Calculated properties

SnGe12Si3 [P3m1]
functional: GFN1-xTB (tight binding)
remark: without LO-TO splitting
highest phonon wavenumber at q = 0 (without LO–TO splitting): 316 cm⁻¹

Au2AgSn [Pm]
functional: DFT (PBEsol)
remark: without LO-TO splitting
highest phonon wavenumber at q = 0 (without LO–TO splitting): 154 cm⁻¹

SrGe2Bi [P4/mmm]
functional: DFT (PBEsol)
remark: without LO-TO splitting
highest phonon wavenumber at q = 0 (without LO–TO splitting): 163 cm⁻¹

TaGaP [P4/nmm]
functional: DFT (PBEsol)
remark: without LO-TO splitting
highest phonon wavenumber at q = 0 (without LO–TO splitting): 335 cm⁻¹